DFT results

SrZnO2 (space group Pnma), interstitial H by the study of a defect in HSE06 (with r²SCAN's lattice and size correction) → HSE06 donor ionization energy 0.37 eV, defect acceptor charge transition level (CTL) relative to EV from the HSE06 hybrid functional 3.46 eV, HSE06 trap depth of the deepest defect level, relative to the nearest band edge 0.37 eV, E_f(H_i⁺, EF = E_VBM) from HSE06 referenced to H2(g) -1.53 eV